DFT results

Compound  Symmetry  System  Method  Result
gallium aluminum antimonide (Ga4AlSb5)  No. 8  +0.75% uniaxial strain along [0001]  DFT (r2SCAN)  longest distance from Ga to its first shell of neighbours 2.672 Å; mean transverse strain -0.141 %
Ga6AsP5  No. 21  -  DFT (r2SCAN)  longest distance from Ga to its first shell of neighbours 2.426 Å
magnesium gallium tin nitride (MgGa2SnN4)  No. 25  -2.4% uniaxial strain along [010]  hybrid DFT (HSE06)  longest distance from Ga to its first shell of neighbours 2.042 Å; mean transverse strain 0.610 %
Ni3AgCuGa3  Pmm2  -1.5% biaxial strain in the (100) plane  DFT (r2SCAN)  longest distance from Ga to its first shell of neighbours 2.789 Å; strain normal to the (100) plane 1.853 %